| crystal | case | method | remark | result |
|---|---|---|---|---|
| pristine W(110) | reaction [C5H4N]* + Hf(MeCp)2Me(OMe) → Me* + [C5H4N]Hf(MeCp)2(OMe)* (Hf(MeCp)2Me(OMe) = methoxo(methyl)bis(methylcyclopentadienyl)hafnium) at a full inhibitor layer of pyridine (bound by pyridine → C5H4N* + ½ H2; 4.7 per nm²), less one molecule per cell,, simulation cell cross-section 1.48 nm² | rev-vdW-DF2//r2SCAN+rVV10 | not checked against measurements; the top may be a constrained point on the way into the layer | transition-state energy (relative to the separated reactants) 0.28 eV |
| amorphous Si3N4 surface terminated with 4.3 NH2 and 4.3 NH per nm² | etch step (*N)3Si(NH2) + HF(g) + NH3(g) → (*N)3SiF + NH3(g) + NH3(g) (HF replacing NH2, with NH3 as the proton's relay), at the silicon atom originally bound to nitrogen at 1.72, 1.75, 1.77 and 1.77 Å, with the 1.72 Å bond being cleaved, 1.16 nm² slab model | r2SCAN+rVV10 | this method missed its lab check on barriers; its edge-sharing tetrahedra may be unusually reactive; one patch of a glass that a learned potential made; one site of one small amorphous model; the surface is metastable, as it has a lower form | transition-state energy (relative to the separated reactants) -0.33 eV; reverse barrier (from the adsorbed products) 1.40 eV |
| amorphous HfO2 with 6.7×10¹⁴ OH/cm² | reaction O-H* + HfCp2Me2 → O-Hf(C5H5)Me2* + CpH (HfCp2Me2 = bis(cyclopentadienyl)dimethylhafnium) at a full inhibitor layer of acetylacetone (enol) (bound by Hacac + OH* → C5H7O2* + H2O; 3.3 per nm²), simulation cell cross-section 1.19 nm² | r2SCAN+rVV10 | not checked against measurements; from a constrained structure, not a true saddle; one patch of a glass that a learned potential made | transition-state energy (relative to the separated reactants) 3.54 eV; activation barrier (from the adsorbed state) 4.18 eV; shift of the transition-state energy by the inhibitor (inhibited less uninhibited surface, each at its best site) 3.57 eV |
| SiO2 (amorphous) | reaction Si-O + H2S → Si-SH + H-O of one molecule with one Si-O bond, minimum from a search over such bonds | r2SCAN+rVV10 | barely checked against measurements; a learned potential made the glass; probably about 0.2 eV too low, to judge by coupled cluster on molecules | transition-state energy (relative to the free gas and the empty glass) 1.00 eV |
| amorphous Al2O3 with 7.2×10¹⁴ OH/cm² | reaction [C4H12NSi]* + Mo(cht)(CO)3 → [C4H12NSi]Mo(cht)(CO)2* + CO (Mo(cht)(CO)3 = tricarbonyl(cycloheptatriene)molybdenum) at a full inhibitor layer of bis(dimethylamino)dimethylsilane (bound by SiMe2(NMe2)2 + H* → SiC4H12N* + C2H7N; 1.8 per nm²), less one molecule per cell,, simulation cell cross-section 1.11 nm² | HSE06-D3(BJ)//r2SCAN+rVV10 | not checked against measurements; from a constrained structure, not a true saddle; one patch of a glass that a learned potential made; the constraint may raise the top; the slab has a lower form | transition-state energy (relative to the separated reactants) 0.74 eV; activation barrier (from the adsorbed state) 1.87 eV |
| pristine Ru(0001) | reaction Hf(NEtMe)4 → Hf(NEtMe)3* + NEtMe* (Hf(NEtMe)4 = tetrakis(ethylmethylamido)hafnium) at a full inhibitor layer of butanal (bound by butanal → C4H7O* + ½ H2; 3.8 per nm²), simulation cell cross-section 1.57 nm² | r2SCAN+rVV10 | not checked against measurements; from a constrained structure, not a true saddle; the inhibitors move aside, over an unknown barrier | transition-state energy (relative to the separated reactants) 1.65 eV; activation barrier (from the adsorbed state) 2.50 eV; shift of the transition-state energy by the inhibitor (inhibited less uninhibited surface, each at its best site) 4.74 eV |